First-principles data

formula & space group & functional & remark & energy of mixing from Pb2SnBr6 and Pb2GeBr6 in the R-3m structure [meV/atom] \\
\hline
Pb4SnGeBr12 & C2/m & LDA & doubtful: it includes the strain energy of another functional's geometry & -0.851 \\